compound & case & functional & on-site IFC of N (softest axis) [eV/Å²] & N self-force constant in the principal direction of intermediate stiffness [eV/Å²] & largest eigenvalue of the on-site force-constant matrix of N [eV/Å²] \\
\hline
sapphire (alumina) & point defect N$_\text{i}$, charge +3 & HSE06 & 32.4 & 32.4 & 46.3 \\